DFT results

diamond cubic Si in Fd-3m, Pt on Si's site next to Sb on Si's site, charge -1, atom: Sb with 3 Si at 2.53 to 2.54 Å and 1 Pt at 2.55 Å, part of the defect
functional: r2SCAN ΔSCF
remark: such values missed their lab check, which had only other elements; the ground state's spin is unsure; one k-point can split like atoms by about 0.3 eV
Sb 3d XPS chemical shift vs. Sb on the Si site (q = +1): -1.27 eV
initial-state term of ΔEB(Sb 3d) (reference: Sb on the Si site, defect charge +1): -1.24 eV
final-state contribution to the Sb 3d core-level shift relative to Sb on the Si site in charge state +1: -0.03 eV

gallium(III) antimonide, Ga_Sb–H_i complex, charge -1, atom: Sb with 4 Ga at 2.64 to 2.68 Å, 4.0 Å from the defect
functional: r2SCAN ΔSCF
remark: such values missed their lab check, which had only other elements; one k-point can split like atoms by about 0.3 eV
ΔEB(Sb 3d) relative to the perfect crystal: -0.29 eV
initial-state Sb 3d binding-energy shift with respect to the pristine crystal: -0.29 eV
core-hole screening component of the antimony 3d XPS chemical shift vs. the defect-free crystal: 0.00 eV